Calculated properties

SevenNet-l3i5 (machine-learned potential) gives cubic PtMoTi2 (Fm-3m, no. 225) (in the Hf2MoPt lattice) (remark: without LO-TO splitting) a top zone-centre optical mode of 164 cm-1.